Computed values

SiO₂(101) (α-cristobalite, OSiMe3: 2.4 nm⁻², OH: 2.4 nm⁻²), C atom (in a molecule with no bond to the surface; bonded to 2 C and Si) of intact adsorbed SiPh(OMe)3, at a coverage of 0.61/nm² by r2SCAN+rVV10 (remark: one of several forms of this termination) → C–C bond length 1.40 Å, bonded C–Si distance 1.85 Å, z − z(top heavy atom of the adsorbate-free surface) 1.9 Å
C (space group Fd-3m), Ge on C's site next to interstitial C, charge +1, C1 but nearly Cs symmetry by RPBE at r2SCAN's lattice → shortest C–C bond length at the defect 1.302 Å
4H-SiC (space group P63mc), interstitial C next to interstitial C, 4H polytype, charge +1, Cs symmetry by RPBE at r2SCAN's lattice → shortest C–C bond length at the defect 1.338 Å